Calculated properties

Formula  Case  Method  Remark  Result
bare α-quartz SiO2(0001), closed by siloxane bridges  reaction BCl3 → BCl2* + Cl* (dissociative adsorption), 1.44 nm² cell  RPBE//r2SCAN+rVV10  r2SCAN+rVV10 missed its lab check on barriers; another bond may react more easily; may be largely strain  ΔE‡_rev 0.30 eV
germanium (100)-(2×1) with a single bromine on each dimer atom  etch step (*Ge)2(*GeBr)GeBr + F(g) → (*Ge)2GeBrF + *GeBr• (F• breaking the Ge-Ge dimer bond), periodic surface cell, 1.28 nm² in area  rev-vdW-DF2//r2SCAN+rVV10  r2SCAN+rVV10 missed its lab check on barriers; a barrierless path may exist; any barrier to the etchant's arrival is left out; its electronic state is in doubt; semilocal DFT tends to lower or remove radicals' barriers; the saddle covers only a later part of the step; the saddle covers only part of the step  backward reaction barrier 0.05 eV
a-Si3N4 with 4.3 NH2/nm² and 4.3 NH/nm²  etch step (*N)2(*NH)SiF + HF(g) + NH3(g) → (*N)2SiF2 + *NH2 + NH3(g) (HF breaking the Si-N back bond (to *NH), with NH3 as the proton's relay), Si site, starting coordination 1 F (1.61 Å) + 3 N (1.70, 1.78, 1.82 Å), rupture of the 1.70 Å bond, lateral cell area 1.16 nm²  RPBE//r2SCAN+rVV10  r2SCAN+rVV10 missed its lab check on barriers; a barrierless path may exist; a higher saddle may lie on the way; its edge-sharing tetrahedra may be unusually reactive; one patch of a glass that a learned potential made; one site of one small amorphous model; other bonds change too; the saddle covers only a later part of the step; the saddle covers only part of the step; the saddle may be that of another motion; the surface is metastable, as it has a lower form  backward barrier from the surface-bound products 0.00 eV
Si(111), with one OH on each top Si atom  etch step (*Si)3Si(OH) + H2O(g) + H2O(g) → (*Si)2Si(OH)2 + *SiH + H2O(g) (H2O breaking the Si-Si back bond, with a second H2O as the proton's relay), 1.15 nm² cell  RPBE//r2SCAN+rVV10  r2SCAN+rVV10 missed its lab check on barriers; a barrierless path may exist; a higher saddle may lie on the way; the saddle covers only a later part of the step; the saddle covers only part of the step  backward barrier from the surface-bound products 1.93 eV